Computed values

Crystal, Symmetry, Case, measured, Theory, Result
wurtzite InSb, P63mc, -, "InSb (sphalerite, F-43m): band gap = 0.18 eV (at Γ)", HSE06, computed band gap 0.37 eV
NaMnVO4, Cmcm, -, -, r2SCAN, energy of formation -2.38 eV per atom
C2 Cl4 Li3 Lu3, P-3m1, -, -, HSE06, computed band gap 1.16 eV
Ac2O2(NO3)I, P4bm, -, -, r2SCAN+rVV10, net moment 0.00 μB per atom
NaPd2O4 (sodium palladium oxide), Pm, -, -, Slack's formula on PBEsol's elastic constants, lattice thermal conductivity at 300 K by Slack's formula 2.0 W/(m K)
Zr5MnTl3 intermetallic, P6_3/mcm, -, -, r2SCAN, net moment 0.00 μB per atom
RhPtCu2Zn4 intermetallic, I4/mmm, -, -, r2SCAN, density 10.88 g/cm³; cohesive energy 3.43 eV/atom; states at Fermi level 0.283 per eV per atom
AgSrBiTe3 (silver strontium bismuth telluride), Cmcm, -, -, r2SCAN+rVV10, computed band gap 1.32 eV
MgMnN2, I41/amd, -, -, r2SCAN, volume 9.2 Å³ per atom
Li2ZrS3, C2/c, start: r²SCAN, -, G₀W₀@r2SCAN, least direct gap by G0W0 from r2SCAN 2.44 eV; excess of the least direct gap over the band gap by G0W0 from r2SCAN 0.05 eV
SrAlSn, P-6m2, -, -, r2SCAN, shear modulus 29 GPa; Young's modulus 70 GPa
As1 Au1 Si1 Te1, I2_12_12_1, -, -, r2SCAN+rVV10, energy of formation 0.04 eV per atom
Rb2Co2O5 (rubidium cobalt oxide), C2/m, -, -, r2SCAN+U, largest atomic moment 2.77 μB; magnetisation 0.00 T; lead of parallel spins over the best other order -467.3 meV per magnetic atom
Mn4AsBr5, P1, -, -, r2SCAN+U, volume 28.8 Å³ per atom
Na2IrP (sodium iridium phosphide), P4/nmm, -, -, r2SCAN, shear modulus 23 GPa; Young's modulus 53 GPa
Mg2FeRuO6 (magnesium iron ruthenium oxide), R32, -, -, r2SCAN+U, energy of formation -2.04 eV per atom